DFT results

Formula & Symmetry & Case & experimental value & Method & Remark & γ$_{surf}$ [J/m2] \\
\hline
tetragonal BiLi & P4/mmm, #123 & (1 1 0) slab, 11.8 Å thick film & - & DFT (r2SCAN) & - & 0.34 \\
trigonal Al$_3$NPAs & P3m1, #156 & (11$\bar{2}$0) slab, 3.7 Å thick film & - & DFT (PBE) & doubtful: it includes the strain energy of another functional's geometry & 0.27 \\
CsKF2 & P4/mmm & (110) surface, 11.4 Å film & - & PET-MAD-S 1.6+D3(BJ) (machine-learned potential) & - & 0.15 \\
zinc-blende gallium(III) phosphide & F$\bar{4}$3m, #216 & (1 1 0) slab, 7.7 Å thick film & surface energy 0.94 J/m² ((110) face, fracture energy, fracture experiments) & SevenNet-l3i5 (machine-learned potential) & - & 0.69 \\
orthorhombic NbPS & Immm, #71 & (0 0 1) slab, 18.0 Å thick film & - & DFT (PBE) & - & 1.16 \\
hexagonal FeNi & P$\bar{6}$m2, #187 & (11$\bar{2}$0) slab, 6.3 Å thick film & - & EAM (force field) & - & 1.83 \\
moncheite (platinum ditelluride) & - & (10$\bar{1}$0) slab, 10.5 Å thick film & - & WC & doubtful: it includes the strain energy of another functional's geometry & 0.70 \\
monoclinic TiSiO$_4$ (titanium orthosilicate) & C2/m, #12 & (1 0 0) slab, 13.3 Å thick film & - & DFT (PBEsol) & - & 1.08 \\
trigonal Hg$_2$MgS$_2$Se & P3m1, #156 & (11$\bar{2}$0) slab, 6.3 Å thick film & - & PET-OMAD-S (machine-learned potential) & - & 0.34 \\
hexagonal CdAu & P$\bar{6}$m2, #187 & (11$\bar{2}$0) slab, 6.1 Å thick film & - & DFT (PBEsol) & - & 0.79 \\
tetragonal Au$_4$Cr & I4/m, #87 & (1 1 0) slab, 4.6 Å thick film & - & DFT (PBE) & - & 0.97 \\
rhombohedral antimony & - & (11$\bar{2}$0) slab, 17.3 Å thick film & - & PET-MAD-S 1.6 (machine-learned potential) & - & 0.56 \\
BaSeO4 & Pnma & (100) surface, 13.7 Å film & - & vdW-DF2 & doubtful: it includes the strain energy of another functional's geometry & 0.71 \\
orthorhombic Ga$_2$InP$_3$ & Imm2, #44 & (0 1 0) slab, 17.7 Å thick film & - & MACE-MPA-0 (machine-learned potential) & - & 0.65 \\
monoclinic Ti$_2$SiGe & C2/m, #12 & (1 0 0) slab, 8.7 Å thick film & - & WC & doubtful: it includes the strain energy of another functional's geometry & 1.23 \\
hexagonal SnNi$_3$ & P6$_3$/mmc, #194 & (0001) slab, 8.4 Å thick film & - & DFT (r2SCAN) & doubtful: it includes the strain energy of another functional's geometry & 1.54 \\
NbWSi4 & Cmmm & (010) surface, 4.0 Å film & - & SevenNet-0 (machine-learned potential) & - & 1.47 \\
orthorhombic NbTa & Cmmm, #65 & (0 1 0) slab, 4.6 Å thick film & - & DFT (PBEsol) & - & 2.47 \\
orthorhombic WVSi$_4$ & Cmmm, #65 & (0 1 0) slab, 3.9 Å thick film & - & PBE+rVV10L & doubtful: it includes the strain energy of another functional's geometry & 2.54 \\
rhombohedral AlGa$_2$In$_2$Sb$_5$ & R3m, #160 & (11$\bar{2}$0) slab, 6.8 Å thick film & - & DFT (r2SCAN) & - & 0.51 \\
monoclinic CuAgZr$_4$ & C2/m, #12 & (1 0 0) slab, 22.7 Å thick film & - & DFT-LDA & doubtful: it includes the strain energy of another functional's geometry & 2.43 \\
orthorhombic MoW & Cmmm, #65 & (0 1 0) slab, 11.3 Å thick film & - & EAM (force field) & - & 2.38 \\
monoclinic PdPtSe$_4$ & P2$_1$/c, #14 & (0 1 0) slab, 8.7 Å thick film & - & revPBE & doubtful: it includes the strain energy of another functional's geometry & 0.29 \\
orthorhombic PbGeO$_4$ & Cmmm, #65 & (0 1 0) slab, 10.3 Å thick film & - & SevenNet-0 (machine-learned potential) & - & 0.67 \\